- Y10Ge3Si3 [P-62m]: r2SCAN ⟨V_Bader⟩(Y) 18.3 Å^3, ⟨V_Bader⟩(Ge) 34.5 Å^3, ⟨V_Bader⟩(Si) 34.6 Å^3
- CrAu12Zn3 [P4/mmm]: r2SCAN ⟨V_Bader⟩(Cr) 11.4 Å^3, ⟨V_Bader⟩(Au) 18.5 Å^3, ⟨V_Bader⟩(Zn) 11.6 Å^3
- LiAgRhF6 [P-31c]: r2SCAN ⟨V_Bader⟩(Li) 2.9 Å^3, ⟨V_Bader⟩(Ag) 17.0 Å^3, ⟨V_Bader⟩(Rh) 11.1 Å^3, ⟨V_Bader⟩(F) 13.7 Å^3
- CoMn5S8 [F-43m]: r2SCAN ⟨V_Bader⟩(Co) 13.1 Å^3, ⟨V_Bader⟩(Mn) 10.6 Å^3, ⟨V_Bader⟩(S) 23.3 Å^3
- TaCo3In2 [P4/mmm]: r2SCAN ⟨V_Bader⟩(Ta) 13.8 Å^3, ⟨V_Bader⟩(Co) 14.0 Å^3, ⟨V_Bader⟩(In) 16.8 Å^3
- Pt12Ga3Ge [P4/mmm]: r2SCAN ⟨V_Bader⟩(Pt) 16.4 Å^3, ⟨V_Bader⟩(Ga) 10.2 Å^3, ⟨V_Bader⟩(Ge) 11.8 Å^3
- Cs3Rb2KF6 [C2/m]: r2SCAN ⟨V_Bader⟩(Cs) 34.8 Å^3, ⟨V_Bader⟩(Rb) 26.6 Å^3, ⟨V_Bader⟩(K) 20.8 Å^3, ⟨V_Bader⟩(F) 18.3 Å^3
- Zn17In2 [R-3m]: r2SCAN ⟨V_Bader⟩(Zn) 15.2 Å^3, ⟨V_Bader⟩(In) 23.2 Å^3
- Ca4HoO(BO3)3 [Cm]: r2SCAN ⟨V_Bader⟩(Ca) 11.7 Å^3, ⟨V_Bader⟩(Ho) 13.5 Å^3, ⟨V_Bader⟩(B) 1.6 Å^3, ⟨V_Bader⟩(O) 15.6 Å^3
- Sn3As2S6 [P-3]: r²SCAN+rVV10 ⟨V_Bader⟩(Sn) 22.6 Å^3, ⟨V_Bader⟩(As) 20.1 Å^3, ⟨V_Bader⟩(S) 27.7 Å^3
- SrScZrPt2 [I-4m2]: r2SCAN ⟨V_Bader⟩(Sr) 19.8 Å^3, ⟨V_Bader⟩(Sc) 12.1 Å^3, ⟨V_Bader⟩(Zr) 16.9 Å^3, ⟨V_Bader⟩(Pt) 34.5 Å^3
- Ca3Ag8Bi [R3m]: r2SCAN ⟨V_Bader⟩(Ca) 14.9 Å^3, ⟨V_Bader⟩(Ag) 23.0 Å^3, ⟨V_Bader⟩(Bi) 32.5 Å^3
- ScFeGa [Amm2]: r2SCAN ⟨V_Bader⟩(Sc) 11.7 Å^3, ⟨V_Bader⟩(Fe) 16.8 Å^3, ⟨V_Bader⟩(Ga) 19.0 Å^3
- Mg14FeBi [P-6m2]: r2SCAN ⟨V_Bader⟩(Mg) 14.1 Å^3, ⟨V_Bader⟩(Fe) 54.4 Å^3, ⟨V_Bader⟩(Bi) 51.4 Å^3
- Li2PbPdCl8 [P-1]: r²SCAN+rVV10 ⟨V_Bader⟩(Li) 3.8 Å^3, ⟨V_Bader⟩(Pb) 24.8 Å^3, ⟨V_Bader⟩(Pd) 12.6 Å^3, ⟨V_Bader⟩(Cl) 29.3 Å^3
- C12H16OSe2 [P-1]: r²SCAN+rVV10 ⟨V_Bader⟩(C) 9.6 Å^3, ⟨V_Bader⟩(H) 6.3 Å^3, ⟨V_Bader⟩(O) 12.2 Å^3, ⟨V_Bader⟩(Se) 30.4 Å^3
- MnPdIrO6 [P-31c]: r²SCAN+U ⟨V_Bader⟩(Mn) 8.9 Å^3, ⟨V_Bader⟩(Pd) 10.7 Å^3, ⟨V_Bader⟩(Ir) 10.8 Å^3, ⟨V_Bader⟩(O) 11.2 Å^3
- RbCuPu2S4 [Cmcm]: r2SCAN ⟨V_Bader⟩(Rb) 26.2 Å^3, ⟨V_Bader⟩(Cu) 13.7 Å^3, ⟨V_Bader⟩(Pu) 20.7 Å^3, ⟨V_Bader⟩(S) 28.9 Å^3
- La2AuGa [P4/mmm]: r2SCAN ⟨V_Bader⟩(La) 23.8 Å^3, ⟨V_Bader⟩(Au) 30.7 Å^3, ⟨V_Bader⟩(Ga) 29.2 Å^3
- Cs2Rb3PuO6 [C2/m]: r²SCAN+U ⟨V_Bader⟩(Cs) 33.8 Å^3, ⟨V_Bader⟩(Rb) 27.5 Å^3, ⟨V_Bader⟩(Pu) 13.3 Å^3, ⟨V_Bader⟩(O) 16.8 Å^3
- La3SbO7 [Cmcm]: r2SCAN ⟨V_Bader⟩(La) 18.4 Å^3, ⟨V_Bader⟩(Sb) 9.1 Å^3, ⟨V_Bader⟩(O) 14.4 Å^3
- Ba8GaN2 [C2/m]: r²SCAN+rVV10 ⟨V_Bader⟩(Ba) 56.2 Å^3, ⟨V_Bader⟩(Ga) 66.7 Å^3, ⟨V_Bader⟩(N) 25.1 Å^3
- TiVSi [Pnma]: r2SCAN ⟨V_Bader⟩(Ti) 10.7 Å^3, ⟨V_Bader⟩(V) 12.1 Å^3, ⟨V_Bader⟩(Si) 20.0 Å^3
- Tl3AgU2S6 [C2/m]: r²SCAN+rVV10 ⟨V_Bader⟩(Tl) 29.0 Å^3, ⟨V_Bader⟩(Ag) 20.2 Å^3, ⟨V_Bader⟩(U) 19.4 Å^3, ⟨V_Bader⟩(S) 26.7 Å^3
- ordered LaCu2In0.5Al1.5 [P-4m2]: r2SCAN ⟨V_Bader⟩(La) 22.5 Å^3, ⟨V_Bader⟩(Cu) 21.5 Å^3, ⟨V_Bader⟩(In) 22.5 Å^3, ⟨V_Bader⟩(Al) 13.6 Å^3
- Rb2CuRhF6 [Fm-3m]: r2SCAN ⟨V_Bader⟩(Rb) 22.0 Å^3, ⟨V_Bader⟩(Cu) 10.1 Å^3, ⟨V_Bader⟩(Rh) 12.5 Å^3, ⟨V_Bader⟩(F) 12.8 Å^3
- Zr3Co8Ga [P3m1]: r2SCAN ⟨V_Bader⟩(Zr) 13.4 Å^3, ⟨V_Bader⟩(Co) 13.4 Å^3, ⟨V_Bader⟩(Ga) 15.2 Å^3
- BaGd2Mn2O7 [P4_2/mnm]: r²SCAN+U ⟨V_Bader⟩(Ba) 21.0 Å^3, ⟨V_Bader⟩(Gd) 14.5 Å^3, ⟨V_Bader⟩(Mn) 7.7 Å^3, ⟨V_Bader⟩(O) 12.7 Å^3
- La2In [P-6m2]: r2SCAN ⟨V_Bader⟩(La) 28.9 Å^3, ⟨V_Bader⟩(In) 41.9 Å^3
- Pt3TeS8 [R-3m]: r²SCAN+rVV10 ⟨V_Bader⟩(Pt) 15.9 Å^3, ⟨V_Bader⟩(Te) 18.7 Å^3, ⟨V_Bader⟩(S) 23.2 Å^3
- Cs2Mg2InCl7 [I4/mmm]: r²SCAN+rVV10 ⟨V_Bader⟩(Cs) 36.7 Å^3, ⟨V_Bader⟩(Mg) 5.5 Å^3, ⟨V_Bader⟩(In) 29.4 Å^3, ⟨V_Bader⟩(Cl) 30.6 Å^3
- C15H10Cl4N2O5 [P-1]: r²SCAN+rVV10 ⟨V_Bader⟩(C) 8.7 Å^3, ⟨V_Bader⟩(H) 4.2 Å^3, ⟨V_Bader⟩(O) 17.5 Å^3, ⟨V_Bader⟩(N) 13.7 Å^3, ⟨V_Bader⟩(Cl) 28.9 Å^3